Calculated properties

We ran ωB97M-V//r2SCAN+rVV10 on the etch step (*O)SiF3 + HF(g) → *OH + SiF4(g) (HF breaking the last Si-O back bond; once the site has reacted with 2 HF) on amorphous SiO2 with an OH coverage of 4.1 nm⁻² (Si site, starting bonds (Å): F 1.56, F 1.57, F 1.57, O 1.60, cell 1.45 nm²) (remark: r2SCAN+rVV10 missed its lab check on barriers; a lower path may exist; one patch of a glass that a learned potential made; one site of one small amorphous model; the surface is metastable, as it has a lower form) and found that its energy barrier from the adsorbed state is 1.29 eV, its apparent activation barrier relative to the separated reactants is 0.84 eV and its reverse activation energy from the adsorbed products is 1.18 eV.